Calculations on intermetallic Pt₂NiAl₃ [#160] with DFT-r2SCAN yield a lattice constant a of 4.048 Å, a lattice constant c of 20.86 Å, a density of 8.915 g/cm³, a mean distance to the nearest neighbour of 2.500 Å, a shortest distance from Pt to its first shell of neighbours of 2.481 Å and a longest distance from Pt to its first shell of neighbours of 2.599 Å.
With DFT-r2SCAN, we obtain for L10 CoPt (remark: without LO-TO splitting) a top optical phonon of 208 cm-1.
Calculations on Au3VSSe3 [R3m] (on the lattice of Ag3VSSe3) with DFT-r2SCAN yield a lowest optical phonon at the zone centre (negative if imaginary) of 23.78 cm⁻¹.
Calculations on Ba2 H2 Se1 [#139] (-0.5% (100) biaxial strain) with DFT-HSE06 yield a volume of 24.1 Å³/atom.
Calculations on BaMoSe4 [I41/a] with DFT-PBEsol yield a lowest optical phonon at the zone centre (negative if imaginary) of -30.04 cm⁻¹.
With HISS, we obtain for intermetallic YMgAl₄ [#216] a calculated band gap of 0.00 eV.
With DFT (LDA), we obtain for CaYIr2Rh2 [Imm2] (remark: doubtful: it includes the strain energy of another functional's geometry) an energy of mixing from CaYIr4 and CaYRh4 in the F-43m structure of -9.760 meV/atom.
With PET-OMAD-S (machine-learned potential), we obtain for fluorite-type barium difluoride (-1% (001) biaxial strain) a mean lattice thermal conductivity at 300 K of 6.221 W/(m K), a lattice thermal conductivity across the c axis at 300 K of 6.230 W/(m K), a lattice thermal conductivity along the c axis at 300 K of 6.204 W/(m K) and a mean lattice thermal conductivity at 300 K with a single isotope of each element of 6.236 W/(m K). In experiments on unstrained BaF2 (Fm-3m), the thermal conductivity is 11.7 W/(m K). In experiments on unstrained BaF2 (cubic, Fm-3m), the thermal conductivity is 11.7 W/(m K) (286 K). In experiments on unstrained BaF2 (fluorite, Fm-3m), the thermal conductivity is 0.12 W/(cm K) (single crystal, 273 K).